First-principles data

Formula; Symmetry; System; Theory; Remark; Result; observed
body-centered cubic Sr; -; -; PBEsol; -; "density of states within about 0.2 eV of the Fermi level 1.127 states/eV per atom; shear modulus (Hill average) 7.06 GPa; Young's modulus (Hill average) 17.81 GPa; elastic constant C11 15.19 GPa; elastic constant C12 11.15 GPa; elastic constant C44 15.16 GPa"; Sr (Fm-3m): shear modulus = 6.08 GPa, Young's modulus = 15.6 GPa
CrFeCo4Ge2; R-3m; -2% biaxial strain parallel to (0001); PBEsol; doubtful: the average over energy may be far from the value at the Fermi level itself, and can even change the other way; "density of states within about 0.2 eV of the Fermi level 0.603 states/eV per atom; spin polarisation near the Fermi level 14.79 %"; -
NiSb; P63/mmc; same cell size and shape as PdSb; PBEsol; -; "density of states within about 0.2 eV of the Fermi level 0.652 states/eV per atom; mean Fermi velocity 5.499 10⁵ m/s; largest spin moment on one atom 0.000 μB"; -
AgBiSe2; P4/mmm; -; rSCAN; -; density of states within about 0.2 eV of the Fermi level 0.242 states/eV per atom; -